DFT results

Compound; Case; Theory; Remark; Result
a free-standing (112) film of 8 cation layers cut from tetragonal (P42/nmc) Hf0.5Zr0.5O2; indexed on a 3.6 × 3.6 × 5.2 Å cell, Hf and Zr in alternate planes, with 1 HCl taken up on each face per 37 Å² cell; one-shot HSE06 on r²SCAN+rVV10 orbitals and geometries; "not checked against measurements; it may have no barrier to the lower form; sensitive to the arrangement of H; only metastable; the k-mesh can miss a band edge"; "χ (from bulk CBM, face with higher E_vac) 3.63 eV; bulk-referenced electron affinity (lower-vacuum-level side) 3.49 eV"
freestanding (010)-oriented ZrO2 thin film 2 cation layers thick, cut from the ferroelectric orthorhombic Pca2_1 phase; polar axis along c, 2 O per surface replaced by 2 F each, per 27 Å² cell; HSE06 on r²SCAN+rVV10 geometries; "not checked against measurements; it may have no barrier to the lower form; only metastable; the k-mesh can miss a band edge"; χ (bulk CBM, two-surface average) 5.30 eV